Calculated properties

In9GaSn2 [P4/mmm], neutral In-on-Sn antisite, 24-atom cell by PBEsol => average DOS within approximately ±0.4 eV of the Fermi level 0.483 states/eV per atom
InHf6Sb [Pm-3, no. 200] by WC => average DOS within approximately ±0.4 eV of the Fermi level 1.099 states/eV per atom
GaAu2Sr5 [Fmmm, no. 69], V(Sr)^× (9-fold site), periodic cell with 32 atoms by r2SCAN => average DOS within approximately ±0.4 eV of the Fermi level 0.691 states/eV per atom
SnCdPb2Te4 [P4mm, no. 99], Sn(Pb)^× (site 2 of 2), periodic cell with 32 atoms by r2SCAN+SOC => average DOS within approximately ±0.4 eV of the Fermi level 0.138 states/eV per atom
ZnTi4 [I4/mmm, no. 139], V(Ti)^× (next to 12 Ti), periodic cell with 25 atoms by MS-PBEl => average DOS within approximately ±0.4 eV of the Fermi level 1.158 states/eV per atom
Mo3Ti5N4 [Pmm2, no. 25], Bi(Mo) (site 1 of 3), substitution level 1/6 by TM => average DOS within approximately ±0.4 eV of the Fermi level 0.638 states/eV per atom
Pt3VSe8 [P2/m, no. 10] by rVV10 => average DOS within approximately ±0.4 eV of the Fermi level 0.381 states/eV per atom, degree of spin polarisation around EF 44.93 %, highest spin magnetic moment among all atomic sites 1.511 μB
Sc2C [R-3m, no. 166] by LDA => average DOS within approximately ±0.4 eV of the Fermi level 0.792 states/eV per atom
SnAg7 [Fm-3m, no. 225] by LDA (remark: doubtful) => average DOS within approximately ±0.4 eV of the Fermi level 0.298 states/eV per atom
ScIrCoIn [F-43m], neutral Sc-on-In antisite, 32-atom cell by r2SCAN-L (remark: doubtful) => average DOS within approximately ±0.4 eV of the Fermi level 0.423 states/eV per atom
Nb2FeBa3O9 [P-3m1, no. 164], Ti(Nb), substitution level 1/6 by PBEsol => average DOS within approximately ±0.4 eV of the Fermi level 0.169 states/eV per atom, degree of spin polarisation around EF -99.68 %, total spin magnetic moment of the cell 13 μB, highest spin magnetic moment among all atomic sites 3.680 μB
TlLi3 [Fm-3m, no. 225], Ge(Tl), substitution level 1/8 by HSE06 => average DOS within approximately ±0.4 eV of the Fermi level 0.329 states/eV per atom